Simulation summary

compound; space group; theory; formation energy per atom [eV per atom]
monoclinic Al4Au3Mg2Sr2Zn; Cm, No. 8; SevenNet-l3i5 (machine-learned potential); -0.47